rhombohedral Au3LiNa2C6 (R32) / BEEF-vdW / average electron effective mass: 0.35 m_0
rhombohedral RbCl3 (R-3m) / TASK / average electron effective mass: 2.79 m_0
monoclinic OsS2Br12 (C2/m) / r2SCAN+rVV10 (remark: doubtful) / average electron effective mass: 1.82 m_0
trigonal H2Ca2O3 (P-3m1), +0.8% uniaxial strain along [11-20] / HSE06 / average electron effective mass: 0.50 m_0
orthorhombic C2Br3N (Cmc21), at 3 GPa / HSE06+D3 / average electron effective mass: 1.09 m_0
monoclinic perfluoropentacene (P21/c), -3% biaxial strain in the (010) plane / rVV10 / average electron effective mass: 2.33 m_0
triclinic AlKSeS (P1) / r2SCAN / average electron effective mass: 0.31 m_0
monoclinic BaSiTe3 (C2/m) / HSE06 / average electron effective mass: 0.70 m_0
hexagonal PdCaO3 (P63mc) / HSE06 (remark: doubtful) / average electron effective mass: 2.89 m_0
trigonal Mn2GeI6 (P-31m) / TASK (remark: doubtful) / average electron effective mass: 2.43 m_0
Al6MoO12 (R-3) / rMS-RPBEl (remark: doubtful) / average electron effective mass: 6.35 m_0
triclinic C14H14N4O6 (P-1), +2.4% uniaxial strain along [010] / r2SCAN+D3(BJ) / average electron effective mass: 4.63 m_0